Si(100)-(2×1), with one H on each dimer atom, after adding 5.1 HCl per nm², one impact of a neutral 25 eV Ar atom, incident along the normal, aimed at a point 0.1 Å from the highest Si atom, on a line that passes 1.65 Å from Cl 1.1 Å above the top and 0.10 Å from Si at the top, slab at 0 K by r²SCAN (remark: not checked against measurements; one trajectory, not a mean) -> post-impact energy of the relaxed slab and all species leaving it, kinetic energy excluded, with respect to the original slab and the isolated projectile 5.56 eV
fluorinated m-HfO2(-111) (18.3 F nm⁻²) after 4.6 nm⁻² O → 2 F exchanges, one impact of a neutral 50 eV Ar atom, incident along the normal, on a line that passes 0.85 Å from F 2.1 Å below the top and 1.61 Å from Hf 2.9 Å below the top, slab at 0 K by r²SCAN (remark: not checked against measurements; one trajectory, not a mean; too near zero to tell its sign) -> post-impact energy of the relaxed slab and all species leaving it, kinetic energy excluded, with respect to the original slab and the isolated projectile 0.48 eV